Computed values

formula; symmetry; system; theory; remark; result
RuNb3; Fm-3m, cubic; -; DFT-r2SCAN; -; "lattice constant a 6.429 Å; density 9.492 g/cm³; mean distance to the nearest neighbour 2.784 Å"
AuAgBaTe2; Cmme, orthorhombic; -; DFT-HSE06; -; formation energy -0.9 eV/atom
Pt3Ru; Pm-3m, cubic; -; DFT-r2SCAN; -; volume 15 Å³/atom
Mn3LiS4F2; P-3m1, trigonal; -2% uniaxial deformation along [11-20]; r2SCAN+rVV10; -; "density of states within about 0.2 eV of the Fermi level 0.256 states/eV per atom; spin polarisation near the Fermi level 89.72 %; largest spin moment on one atom 4.144 μB; energy relative to the unstrained cell 1.772 meV/atom; uniaxial stress, positive in tension -1.918 GPa"
Rb6Cs2Te3Se; Fmm2, orthorhombic; -; DFT-r2SCAN; -; formation energy -1.2 eV/atom
GaIrTiSc; P4mm, tetragonal; -; HSE12; without LO-TO splitting; highest zone-center phonon frequency 313 cm-1
WOCl4; I4; -0.5% biaxial strain in the (001) plane; rVV10; -; lowest optical phonon at the zone centre (negative if imaginary) 86.76 cm⁻¹
MoSTe; Cm, monoclinic; -1.5% uniaxial deformation along [010]; rVV10; -; "energy relative to the unstrained cell 2.275 meV/atom; uniaxial stress, positive in tension -2.164 GPa"
SrTaP2O8; C2/m; +1% biaxial strain in the (001) plane; WC; -; calculated band gap 0.0 eV
Al5P2As2Bi; R3m, rhombohedral; (0001)-plane biaxial strain: -1.5%; DFT-r2SCAN; -; "lattice constant a 3.981 Å; lattice constant c 50.22 Å; density 4.016 g/cm³; mean distance to the nearest neighbour 2.424 Å; shortest distance from Al to its first shell of neighbours 2.361 Å; longest distance from Al to its first shell of neighbours 2.716 Å"
In2LiNaTe4; I-4, tetragonal; -; DFT-r2SCAN; without LO-TO splitting; highest zone-center phonon frequency 263 cm-1
AgAu; Pmma; -; r2SCAN+SOC; -; "density of states within about 0.4 eV of the Fermi level 0.264 states/eV per atom; energy of mixing from Au and Ag in the P63/mmc structure -74.90 meV/atom"